Calculated properties

formula & space group & theory & normalized volume derivative of the magnetic moment, (V/M)(dM/dV) & modulus of hydrostatic compression [GPa] \\
\hline
ZrTiGa & P4/nmm, tetragonal & r2SCAN & 0.80 & 118 \\
La2AuZnGe2 & Pmm2, orthorhombic & r2SCAN & 1.56 & 79.8 \\
Ag6SnF12 & R-3, rhombohedral & r2SCAN & -0.01 & 62.3 \\
Co2Ni2Ga & R-3m, rhombohedral & r2SCAN & 0.64 & 186 \\
Y2Bi & P4/nmm & r2SCAN+rVV10 & 1.81 & 59.7 \\
Sr11In7 & Fm-3m, cubic & r2SCAN & 1.38 & 25.5 \\
V3IrPt2 & Imma, orthorhombic & r2SCAN & 6.11 & 238 \\
Mn2Ga2Ge & C2/m, monoclinic & r2SCAN & 1.30 & 72.2 \\
Cu3NiS4 & I-42m & r2SCAN & 2.38 & 90.0 \\
CaY3Mn4O12 & Pm & r2SCAN+U & 0.25 & 180 \\
ordered Y2Se0.25S0.75 & R-3m, rhombohedral & r2SCAN+rVV10 & 1.56 & 63.8 \\
NiPt4Cu & P4/mmm & r2SCAN & 0.45 & 239 \\